Computed values

## sinnerite (Cu6As4S9), sulfur antisite on the arsenic site (S_As), site 1a at 0.87 0.29 0.37, in the growth that favours it most
r2SCAN with HSE06 band edges results
remark: further charges may be stable
energy of formation for net charge 0 with the electron chemical potential at the VBM: 1.64 eV
energy of formation for net charge -1 with the electron chemical potential at the VBM: 1.73 eV

## ordered Mg0.5Cd0.25Zn0.25S [No. 121], substitutional indium on the cadmium site (In_Cd), in the growth that favours it most
r2SCAN with HSE06 band edges results
remark: further charges may be stable
energy of formation for net charge +1 with the electron chemical potential at the VBM: -1.98 eV
energy of formation for net charge -1 with the electron chemical potential at the VBM: 4.46 eV

## KCdSb [No. 129], cadmium antisite on the antimony site (Cd_Sb), in the growth that favours it most
r2SCAN+rVV10 with HSE06 band edges results
energy of formation for net charge +2 with the electron chemical potential at the VBM: 1.47 eV
energy of formation for net charge +1 with the electron chemical potential at the VBM: 1.10 eV
energy of formation for net charge 0 with the electron chemical potential at the VBM: 1.46 eV

## CaP [No. 189], substitutional sulfur on the phosphorus site (S_P), site 4h at 1/3 2/3 0.2, in the growth that favours it most
r2SCAN with HSE06 band edges results
remark: further charges may be stable
energy of formation for net charge +1 with the electron chemical potential at the VBM: 1.48 eV
energy of formation for net charge 0 with the electron chemical potential at the VBM: 1.31 eV
energy of formation for net charge -1 with the electron chemical potential at the VBM: 1.45 eV